First-principles data

Crystal	Case	Functional	Remark	−log₁₀ Ka (T = 25 °C)
aqueous acid–base equilibrium [Ta(H3SiO4)2(OH)3(H2O)] ⇌ H⁺ + [Ta(H3SiO4)2(OH)4]⁻	ligand, in any protonation state: silicate	r2SCAN-D4/SMD//B3LYP-D4 with 12 explicit outer waters	the same calculation in ωB97M-V/SMD missed its lab check; the method's mean absolute error on like measurements is 2.6 log units	0.0